First-principles data

Task: estimate the RPBE//r2SCAN+rVV10 result for the reaction O-SiH(NMe2)2* + OH → O-SiH(NMe2)(OH)* + NMe2 (ligand's substitution by a radical; following O-H* + SiH(NMe2)3 → O-SiH(NMe2)2* + HNMe2; the grafted Si is bonded to one O of the surface) on α-cristobalite SiO2(101) with a single-silanol surface concentration of 4.9 × 10¹⁴ cm⁻² (simulation box cross-sectional area: 1.63 nm2) (remark: not checked against measurements; a higher saddle may lie on the way; an electron probably moves, or a bond changes, on adsorption; the surface has already gained unpaired spins).
Answer: activation energy E_a measured from the adsorbed state 0.24 eV

Q: What does HSE06-D3(BJ)//r2SCAN+rVV10 give for the etch step (*Ge)2(*GeH)Ge(CH3) + H2O(g) → (*Ge)2Ge(CH3)(OH) + *GeH2 (H2O breaking the Ge-Ge dimer bond) on Ge(100)-(2×1), with one H on each dimer atom (1.28 nm² cell) (remark: r2SCAN+rVV10 missed its lab check on barriers)?
A: The E_a (from the adsorbed state) is 1.43 eV, the transition-state energy relative to the separated reactants is 1.24 eV, the E_a,rev is 1.07 eV and the overall reaction barrier, taken as the greatest climb from any state to one after it is 1.43 eV.

Q: What does RPBE//r2SCAN+rVV10 give for the etch step (*N)SiF3 + HF(g) + HF(g) → *NH + HF(g) + SiF4(g) (HF breaking the last Si-N back bond, with a second HF as the proton's relay; once the site has reacted with 2 HF) on amorphous Si3N4 with 4.3 NH2 and 4.3 NH per nm² (at the Si that starts bonded to F at 1.57, F at 1.58, F at 1.59 and N at 1.68 Å, whose 1.68 Å bond breaks, 1.16 nm² cell) (remark: r2SCAN+rVV10 missed its lab check on barriers; a barrierless path may exist; a higher saddle may lie on the way; a proton is already shared or passed in the adsorbed state; its edge-sharing tetrahedra may be unusually reactive; one patch of a glass that a learned potential made; one site of one small amorphous model; the reference surface relaxed to a lower form; the saddle covers only a later part of the step; the surface is metastable, as it has a lower form)?
A: The E_a (from the adsorbed state) is 1.03 eV.